Simulation summary

crystal & space group & case & method & formation energy [eV] \\
\hline
monoclinic Fe$_6$CoPtNi$_4$ & #8 & neutral antisite Pt on the Ni sublattice (PtNi) (site 1 of 4), 36-atom cell, from the pure elements & PBEsol & -0.27 \\